Calculated properties

Sc replacing Nb (site 1 of 3) in Nb5Ru [No. 12] (1/20 substitution) was studied in PET-OMat-S (machine-learned potential), where its energy of substitution equals 0.10 eV.
Within SCAN+rVV10, Pb substituting for Ga in V2GaC [P63/mmc] (1 in 8) (remark: doubtful: it includes the strain energy of another functional's geometry) is found to have an energy of substitution of 1.63 eV.
Within DFT (PBEsol), In replacing Hg in Cd3HgS3Se [No. 8] (1/4 substitution) is found to have an energy of substitution of -0.20 eV.
Zr replacing Hf in HfPd4Al3 [No. 166] (1/4 substitution) was studied in DFT (r2SCAN), where its energy of substitution equals 0.04 eV.
Ir replacing Cr in MoSi2-type Cr2Al (1/18 substitution) was studied in DFT (PBEsol), where its energy of substitution equals -1.11 eV.
Within DFT (PBEsol), Pb replacing Au in NaAuTe [No. 194] (1/8 substitution) (remark: doubtful) is found to have an energy of substitution of 1.08 eV.
N substituting for Se (site 2 of 4) in BiSb3Se4Te2 [Cm] (1 in 12) was studied in PET-OMat-S+D3(BJ) (machine-learned potential), where its energy of substitution equals 2.24 eV.
Zn replacing Cd (site 3 of 3) in PbCdS2 [No. 1] (1/6 substitution) was studied in hybrid DFT (HSE06) (remark: doubtful: it includes the strain energy of another functional's geometry), where its energy of substitution equals 0.22 eV.
Sb replacing Hf in Hf3Zn3N [No. 227] (1/12 substitution) was studied in r²SCAN+SOC (remark: doubtful: it includes the strain energy of another functional's geometry), where its energy of substitution equals 2.90 eV.
Nb replacing vanadium in VMoPtNi [No. 47] (1/8 substitution) was studied in DFT (r2SCAN), where its energy of substitution equals 0.05 eV.
Within PBEsol+SOC, Rb replacing Cs in Cs2SrCdAs2 [No. 115] (1/8 substitution) is found to have an energy of substitution of 0.11 eV.
Sc substituting for Ti in TiNb4WC4 [P-1] (1 in 4) was studied in SevenNet-l3i5 (machine-learned potential), where its energy of substitution equals 0.51 eV.
Ge replacing Al in NbWAlC [No. 164] (1/8 substitution) was studied in optB86b-vdW (remark: doubtful: it includes the strain energy of another functional's geometry), where its energy of substitution equals 0.44 eV.
Hf replacing Sc in Sc3C2 [No. 167] (1/18 substitution) was studied in DFT (r2SCAN), where its energy of substitution equals -0.21 eV.
Bi replacing Ge in Fe13Ge3 [No. 221] (1/6 substitution) was studied in DFT (r2SCAN), where its energy of substitution equals 2.36 eV.
Within DFT (PBEsol), Mo substituting for V in gamma-VH2 [Fm-3m] (1 in 16) is found to have an energy of substitution of 0.89 eV.
Within PET-OMAD-S (machine-learned potential), Pt replacing Rh (next to 10 Ir and 2 Rh) in Ir5Rh3 [No. 65] (1/12 substitution) is found to have an energy of substitution of 0.21 eV.
I replacing Se in Sc4As3Se [No. 65] (1/4 substitution) was studied in DFT (r2SCAN), where its energy of substitution equals 2.27 eV.
In replacing Ta in TaS2 [No. 166] (1/8 substitution) was studied in DFT-LDA (remark: doubtful: it includes the strain energy of another functional's geometry), where its energy of substitution equals 3.17 eV.
Within PET-OMat-S (machine-learned potential), Mg replacing Sn in Cu2SnTe3 [No. 8] (1/5 substitution) is found to have an energy of substitution of -1.05 eV.
Within MACE-MPA-0 (machine-learned potential), Hg replacing In in Ti2MnIn [No. 123] (1/8 substitution) (remark: doubtful: it relaxed to a cell whose proportions differ from the given one's by over 8%) is found to have an energy of substitution of 0.17 eV.
Within BEEF-vdW, W replacing Hf (3-fold site) in Sc2Hf3N4 [No. 164] (1/12 substitution) (remark: doubtful: it includes the strain energy of another functional's geometry) is found to have an energy of substitution of 1.31 eV.
Li replacing Cd (site 2 of 4) in MgCd4S2Se3 [No. 8] (1/12 substitution) was studied in DFT (PBEsol), where its energy of substitution equals 0.05 eV.
Within r²SCAN+rVV10, Hf substituting for Ta in TaMnPt2 [P4/mmm] (1 in 8) is found to have an energy of substitution of -1.10 eV.
Within DFT (PBEsol), O replacing S (site 4 of 4) in K4PdP2S8 [No. 2] (1/16 substitution) is found to have an energy of substitution of -1.72 eV.
Te replacing S (site 1 of 6) in BiAs3S6 [No. 11] (1/24 substitution) was studied in rVV10, where its energy of substitution equals 0.37 eV.
Mn replacing Cu in Hf3Cu2Al7 [No. 12] (1/6 substitution) was studied in r²SCAN+rVV10, where its energy of substitution equals 0.39 eV.
Cu replacing Ni in ZrNiSi2 [No. 63] (1/8 substitution) was studied in MACE-MPA-0 (machine-learned potential), where its energy of substitution equals 1.25 eV.
Within r²SCAN+rVV10, Hf replacing Zr in Zr2PdAl [No. 123] (1/16 substitution) is found to have an energy of substitution of 0.14 eV.
Within r²SCAN+SOC, Ag replacing Sc in Sc2C [No. 164] (1/18 substitution) is found to have an energy of substitution of 1.78 eV.
Ge substituting for Hg in Cu2HgSnTe4 [I-42m] (1 in 4) was studied in DFT (PBEsol) (remark: doubtful), where its energy of substitution equals 0.79 eV.
Li replacing Zr in scheelite-type ZrGeO4 (1/8 substitution) was studied in r²SCAN+D3(BJ)-ATM, where its energy of substitution equals 12.96 eV.